SrGe₂I₆, Ge_I⁰ center (next to 1 Ge and 2 Sr) in a sheet, 27-atom cell
functional: r2SCAN
electron affinity: 4.61 eV

hexagonal bromide of Millon's base
functional: WC
calculated widest gap near the Fermi level: 1.157 eV
calculated gap between filled and empty levels: 1.157 eV

Cr3Si-type Nb₃Si, Au_Si center, 1 in 8
functional: r2SCAN
density of states within about 0.4 eV of the Fermi level: 0.971 states/eV per atom

Ag5Al3 in R3m, (11-20) surface, 7.3 Å film
functional: r2SCAN
surface energy: 1.03 J/m2

NiSr₂Ge₂ (010) surface in #12, 8.6 Å film
functional: HSE06
remark: doubtful: it includes the strain energy of another functional's geometry
surface energy: 0.82 J/m2

Bi₃Pd₂Sr₂ (100) surface in #12, 5.3 Å film
functional: r2SCAN
density of states within about 0.2 eV of the Fermi level: 0.279 states/eV per atom

L21 AlCo₂Ti (110) surface, 4.1 Å film
functional: r2SCAN
remark: doubtful
density of states within about 0.2 eV of the Fermi level: 0.671 states/eV per atom
spin polarisation near the Fermi level: -40.84 %
largest spin moment on one atom: 1.020 μB

Pb₂Na₂S₃ in #2, In_Pb center, 1 in 10
functional: HSE06
remark: doubtful: it includes the strain energy of another functional's geometry
substitution energy: 0.83 eV

PtNi₇Si₄ in #121
functional: PET-OMat-S (machine-learned potential)
elastic Debye temperature: 357.1 K

Sn₂Al₄Ca₃ in #157, Ca_Sn⁰ center, 54-atom cell, from the pure elements
functional: PBEsol
formation energy: 2.44 eV

BaSiO3 in P212121, (001) surface, 6.2 Å film
functional: HSE06
electron affinity: 0.84 eV

RhLa₂Si₃ in #191
functional: r2SCAN
lattice constant a: 8.292 Å
lattice constant c: 4.372 Å